formula  space group  functional  electron effective mass me* along the a direction [m0]  b-axis electron effective mass [m0]  electron effective mass along c [m0]
GaCrTe3  Pnma  r2SCAN+rVV10  0.73  0.91  2.3